[HISS] V_O near the a-HfO2/a-SiO2 interface, model 2, 1.0 Å into the amorphous HfO2 from interface 1 (remark: one site in one model; a lower structure may be missing; the same calculation in HSE06 missed its lab check): trap energy ET − EV for the +2/+1 transition, with respect to the a-HfO2 valence band = 4.37 eV